DFT results

At the r2SCAN+rVV10 level, AuSb3Ti2Zn in P42/mmc, no. 131 (remark: the magnetic order is undecided) shows a net moment of 0.01 μB/atom.
According to r2SCAN, the (331) FeInRh2 surface in Fm-3m, no. 225 has a surface energy of 1.78 J/m2.
According to a learned potential, on a structure that the potential relaxed and DFT didn't, B7BrO13V3 in F-43c, no. 219 has a volume by a learned potential, on a structure that it relaxed and DFT didn't of 9.36 Å³ per atom, a formation energy by a learned potential, on a structure that it relaxed and DFT didn't of -2.532 eV per atom and an energy above rivals by a learned potential, on a structure that it relaxed and DFT didn't of -6 meV per atom.
According to r2SCAN, Ca2Nd2OSb2 in I4/mmm, no. 139 (remark: 4f moments left out) has a net moment of 0.00 μB/atom.
At the r2SCAN+rVV10 level, AgAl2SbSe2 in I-4m2, no. 119 shows an energy of formation of -0.48 eV/atom.
According to r2SCAN+rVV10, HoMnPS in P3m1, no. 156 has a volume of 21.6 Å³/atom.
At the r2SCAN level, Co2Fe2MgZr in Imm2, no. 44 shows a density of 6.83 g/cm³, an energy above competing phases of 55 meV/atom, a cohesive energy of 4.51 eV/atom and a states at Fermi level of 0.61 per eV per atom.
According to HSE06, BiFr5H2 in Ibam, no. 72 has a theoretical least direct gap of 0.84 eV.
According to r2SCAN, Si2B11P in Cm has a volume of 9.6 Å³/atom.
According to r2SCAN, Ru4Si3 in Pnma, no. 62 has a volume of 12.7 Å³/atom.
At the r2SCAN level, Lu2MoO5 in P42/m, no. 84 shows a density of 8.59 g/cm³, an energy above competing phases of 54 meV/atom and a cohesive energy of 6.74 eV/atom.
At the r2SCAN level, FeCo2Pd2Pt in Amm2 shows a net moment of 1.40 μB/atom.
At the r2SCAN+rVV10 level, CoMg2Se3 in Cmc21, no. 36 shows a theoretical band gap of 1.75 eV.
According to r2SCAN+rVV10, Be4P2Te in P42/nmc has a density of 3.43 g/cm³, an energy above competing phases of 46 meV/atom and a cohesive energy of 3.91 eV/atom.
At the r2SCAN level, AsO5V in Cc, no. 9 (remark: without LO-TO splitting) shows a top optical phonon of 976 cm-1.
At the spin-polarised G0W0 from HSE06 level, Ag2MnCO2F6 in C2/m (start: HSE06) shows a margin from the conduction edge up to the lowest empty d level by G0W0 from HSE06 of 0.00 eV.
According to r2SCAN+rVV10, Cr2Se6ZnZr in P-3m1, no. 164 (remark: the magnetic order is undecided) has a largest atomic moment of 2.97 μB, a magnetisation of 0.33 T and a lead of parallel spins over the best other order of 0.0 meV per magnetic atom.
According to r2SCAN, CuN3Ti4 in P63/mmc, no. 194 has an energy of formation of -1.47 eV/atom.
According to a learned potential, at 300 K with vibrations, on a structure that the potential relaxed and DFT didn't, Cu2LaPd in Pmma, no. 51 has a volume at 300 K with vibrations by a learned potential of 18.10 Å³ per atom.
According to r2SCAN, Hf3TiN5 in C2/m has a density of 10.64 g/cm³, an energy above competing phases of 18 meV/atom, a cohesive energy of 7.17 eV/atom and a states at Fermi level of 0.13 per eV per atom.
At the r2SCAN level, Fr4RbAu5 in I4/m shows a density of 6.74 g/cm³.
According to r2SCAN, As2CuFeSr in P3m1, no. 156 has a net moment of 0.00 μB/atom.
According to r2SCAN, N4WZr2 in Pmmn, no. 59 has an energy of formation of -1.32 eV/atom.
According to PBEsol with the coupling to phonons, CoP3Si2 in Imm2, no. 44 has a Sommerfeld coefficient γ of 9.55 mJ/(mol K²).